{"compound": "Zn5Al2S8", "space_group": "I-4m2", "method": "DFT-r2SCAN", "shear modulus μ [GPa]": 34, "elastic modulus [GPa]": 87}
{"compound": "LiIn7Te4Se16", "space_group": "I-4", "method": "r²SCAN+rVV10", "crystallographic density Dx [g/cm3]": 5.50, "energy above the lowest-energy combination of other phases [meV per atom]": 57, "cohesive energy of the solid [eV per atom]": 3.08, "DOS(EF) [per eV per atom]": 0.26}
{"compound": "Cu2CdSnTe3Se", "space_group": "Cm", "method": "DFT-HSE06", "computed smallest valence-to-conduction band separation at the same k-point [eV]": 0.61}
{"compound": "stannite copper cadmium tin selenide", "space_group": "I-42m", "method": "DFT-PBEsol", "net magnetization [μB per atom]": 0.00}
{"compound": "barium zirconium borate", "space_group": "R-3", "method": "DFT-HSE06", "net magnetization [μB per atom]": 0.00}
{"compound": "MnFeSn4", "space_group": "I422", "system": "(112) surface", "method": "DFT-r2SCAN", "specific surface energy [J/m^2]": 0.76}
{"compound": "YCu3AgBe(0001) surface", "space_group": "R3m", "method": "the study of adsorption in HSE06+D4 (starting from r²SCAN's structures)", "sulfur adsorption energy E_ads at the HSE06-D4 level [eV]": -3.56}
{"compound": "ZnInAsTe", "space_group": "Pmn21", "method": "the study of doping limits (r²SCAN, against HSE06's band edges)", "CBM energy minus n-type Fermi-level pinning energy [eV]": -0.061}
{"compound": "Ni2Mo3O8", "space_group": "P63mc", "method": "r²SCAN+U", "computed smallest valence-to-conduction band separation at the same k-point [eV]": 2.28}
{"compound": "ReB2-type MnB2", "space_group": "P63/mmc", "experimental value": "MnB2 (P6/mmm): saturation moment per atom = 0.19 μB (per Mn atom, corrected for Mn3B4 impurity)", "method": "DFT-r2SCAN", "net magnetization [μB per atom]": 0.00}
{"compound": "LiPdAl2(221) surface", "space_group": "Fm-3m", "method": "DFT-r2SCAN", "electron work function [eV]": 3.82}
{"compound": "Ca8Mg8(AsO4)7(PO4)F8", "space_group": "C2", "method": "r²SCANh", "crystallographic density Dx [g/cm3]": 3.76, "energy above the lowest-energy combination of other phases [meV per atom]": 0}
{"compound": "MgSbF5", "space_group": "P21/c", "method": "DFT-r2SCAN", "formation energy per atom [eV per atom]": -3.02}
{"compound": "CsAsSe3", "space_group": "P21", "method": "G0W0 with spin-orbit coupling", "computed band-gap energy [eV]": 2.42}
{"compound": "Mn6Ga29", "space_group": "P-1", "method": "DFT-r2SCAN", "crystallographic density Dx [g/cm3]": 6.70, "energy above the lowest-energy combination of other phases [meV per atom]": 51, "cohesive energy of the solid [eV per atom]": 2.97, "DOS(EF) [per eV per atom]": 0.18}
{"compound": "La3GaO6", "space_group": "Cmc21", "method": "DFT-HSE06", "computed smallest valence-to-conduction band separation at the same k-point [eV]": 5.65, "crystallographic density Dx [g/cm3]": 6.15, "energy above the lowest-energy combination of other phases [meV per atom]": 2}
{"compound": "tetrapotassium divanadate", "space_group": "C2/m", "method": "DFT-r2SCAN", "formation energy per atom [eV per atom]": -2.47}
{"compound": "PdAl4Si", "space_group": "R-3m", "system": "(11-20) surface", "method": "DFT-r2SCAN", "electron work function [eV]": 4.46}
{"compound": "Tl2Ti3Sn(PO4)6", "space_group": "R3", "method": "DFT-HSE06", "computed smallest valence-to-conduction band separation at the same k-point [eV]": 4.18, "computed band gap including spin-orbit coupling [eV]": 4.17, "crystallographic density Dx [g/cm3]": 4.29, "energy above the lowest-energy combination of other phases [meV per atom]": 0}
{"compound": "BaPtIn2", "space_group": "Cmcm", "system": "V_In⁰", "method": "DFT-r2SCAN", "vacancy-induced change in total magnetic moment [μB]": 0.00}
{"compound": "rutile TiO2", "space_group": "P42/mnm", "experimental value": "bulk modulus = 209 GPa (rutile, ultrasonic)", "method": "r²SCAN+U", "bulk modulus B0 [GPa]": 235}
{"compound": "Al2BiP", "space_group": "I-42d", "system": "Ag_Al", "method": "r²SCAN+rVV10, against HSE06's band edges", "acceptor level position above Ev [eV]": 0.31, "depth ΔE of the deepest defect level from the closer of Ec and Ev [eV]": 0.46}
{"compound": "TiGe(210) surface", "space_group": "Pnma", "method": "DFT-r2SCAN", "remark": "on (210), O next to Ti, H to Ge", "DFT-r2SCAN energy of side-by-side H2O dissociation products [eV]": -0.42}
{"compound": "K2Ag2SnSe4", "space_group": "P2/c", "method": "DFT-r2SCAN", "formation energy per atom [eV per atom]": -0.76}